Simulation summary

According to HISS, the (100) orthorhombic Co2N surface in Pnnm (8.4 Å thick) has a calculated band gap of 0.00 eV.
At the HSE06 level, monoclinic BeZn2Hg2Te5 in Pm shows a calculated band gap of 1.27 eV.
According to AM05, the (110) tetragonal Sc5PdNi4 surface in P4/mmm (8.9 Å thick) has a calculated band gap of 0.00 eV.
According to HSEsol, rhombohedral Li6UO6 in R-3m has a calculated band gap of 4.14 eV.
According to HLE16, monoclinic ordered GeSe0.25Te0.75 in Pm has a calculated band gap of 0.56 eV.
At the optB88-vdW level, monoclinic ordered Sc0.2In0.8N in Cm shows a calculated band gap of 0.66 eV.
At the r2SCAN+D3(BJ) level, monoclinic ordered Cs2S0.5Te0.25Se0.25 in C2/m shows a calculated band gap of 2.19 eV.
At the r²SCAN level, monoclinic PdCoNiAuIn6 in Pm shows a calculated band gap of 0.00 eV.